Calculated properties

monoclinic HfO$_{2}$, selenium substitutional on oxygen (SeO), charge -1, spin 1/2, on the O site with 3 Hf at a mean 2.08 Å, about C1 symmetry, nucleus: Hf with 7 O at 2.04 to 2.26 Å, 6.71 Å from the atom with the most spin | DD-PBE0 on HSE06 geometries | Voronoi spin population of the atom 0.002 electrons
zinc-blende SiC, gold substitutional on silicon (AuSi), 3C polytype, charge 0, spin 3/2, about Td symmetry, nucleus: Si with 4 C at 1.89 Å, 4.36 Å from the atom with the most spin, mean of 6 alike | PBEsol on HSE06 geometries | Voronoi spin population of the atom 0.001 electrons